DFT results

1. chalcopyrite CuGaS2 [I-42d], Na dopant on a Ga site (NaGa), site fraction 1/8: DFT (r2SCAN) substitution energy 1.1 eV